DFT results

According to GW (G0W0 from PBEsol), B2PAs (R3m) (under biaxial strain of -2.4% in the (10-10) plane) has a calculated band gap of 1.41 eV.
According to WC, Ba2BO3Br (P321) (remark: doubtful: it includes the strain energy of another functional's geometry) has an enthalpy of formation of -2.66 eV/atom.
At the r²SCAN level, Tl2PdSe2 (Immm) shows an enthalpy of formation of -0.44 eV/atom.
According to mBEEF, SnC6Si (Amm2) (-2% uniaxial deformation along [010]) (remark: doubtful: the cells may differ in a second way, such as a distortion that only some of them made, so their differences needn't come from the stated change) has a refractive index at 193 nm of 1.017 and an optical constant k at λ = 193 nm of 0.992.
At the HSE level, YAl2GaN4 (Cmmm) shows a mean atomic volume of 10.2 Å³/atom.
At the GGA-PBEsol level, Lu3ScSb4 (Pm-3m) shows a R at 589 nm of 44.56 %, a refractive index at 589 nm of 3.602, a refractive index at 193 nm of 1.529 and an optical constant k at λ = 193 nm of 2.122.
At the r2SCAN+SOC level, Sc3Au2Zn2Sn2 (Cm) shows a DOS near EF (about ±0.2 eV) of 0.501 states/eV per atom.
At the r2SCAN+SOC level, PbGa2 (I4/mmm) (remark: doubtful: it relaxed to a cell whose proportions differ from the given one's by over 8%) shows an enthalpy of formation of 0.17 eV/atom.
At the r²SCAN level, Ni3Ag3Sn2 (P4mm) shows a unit-cell parameter a of 4.098 Å, a unit cell dimension c of 7.444 Å, a D_calc of 9.791 g/cm3, an average nearest-neighbor distance ⟨dNN⟩ of 2.657 Å, a shortest Ag–neighbor distance in the first coordination shell of 2.731 Å and a d_max from Ag to its first coordination shell of 3.080 Å.
At the optB88-vdW level, La2CrCu3P4 (P-4m2) shows a near-EF spin polarization of 2.28 % and a maximum local spin moment of 3.445 μB.
At the v2-sregTM level, Cr6IrRh (Pm-3) (under biaxial strain of +1% in the (001) plane) shows a DOS near EF (about ±0.2 eV) of 1.548 states/eV per atom.
According to HSE, Pb4HgS5 (R-3m) has a calculated minimum direct energy gap of 1.025 eV.